Simulation summary

| Formula | Case | Functional | Remark | Bader charge of the reacting Al atom at the transition state [e] | Bader charge of the reacting F atom at the transition state [e] | Bader charge of the reacting Ru atom at the transition state [e] |
|---|---|---|---|---|---|---|
| amorphous Al2O3 with 7.2 F per nm² | reaction RuCp2 → Ru(C5H5)* + C5H5* (RuCp2 = bis(cyclopentadienyl)ruthenium), 1.11 nm² cell | r²SCAN+rVV10 | a structure isn't fully relaxed; one patch of a glass that a learned potential made; the slab has a lower form | 2.56 | -0.93 | 0.84 |